Simulation summary

Au4CaSrO8 [I-4, No. 82] by WC (remark: doubtful) => hole mass (harmonic mean over directions) 3.574 m_e
AlV2B2 [Cmmm, No. 65] by DFT-r2SCAN => density of states within about 0.4 eV of the Fermi level 0.429 states/eV per atom, spin polarisation near the Fermi level 23.27 %, largest spin moment on one atom 1.014 μB
Mg4GeSiO8 [P3m1, No. 156], neutral Va_Mg (site 2 of 2), 28-atom supercell, elemental reference states by MACE-MPA-0 (machine-learned potential) => defect formation energy 9.20 eV
WZ aluminum arsenide, neutral Va_Al, simulation box of 72 atoms by DFT-r2SCAN (remark: doubtful: the moment doesn't fit the electron count, so bands are partly filled on this k-mesh) => net spin moment of the cell 1.5 μB, largest spin moment on one atom 0.290 μB
FeMn2Ge [Ama2, No. 40], (100) surface, 8.3 Å thick layer by DFT-PBE => net moment 1.47 μB/atom
GaBAs2 [P3m1, No. 156], (11-20) surface, 5.6 Å thick layer by DFT-PBE => surface energy 0.38 J/m2
Te2Se [C2, No. 5], (100) surface, 10.8 Å thick layer by DFT-PBEsol => ionization energy 4.75 eV
cotunnite-type zirconium dioxide [Pnma, No. 62], (001) surface, 6.5 Å thick layer by PBE0@PBE => ionization energy 8.22 eV
Ga3AlN2As2 [Cmm2], neutral N vacancy, 32-atom cell, from the pure elements by PET-OMAD-S (machine-learned potential) => defect formation energy 1.75 eV
NbTaSc2O8 [P2, No. 3] by DFT-PBEsol => volume 11.6 Å³/atom
AlGa2PAs2 [Imm2, No. 44], (010) surface, 11.9 Å thick layer by DFT (LDA) => electron affinity 4.33 eV
In2Sc3N5 [C2/m, No. 12], (100) surface, 14.0 Å thick layer by DFT-PBEsol => electron affinity 3.59 eV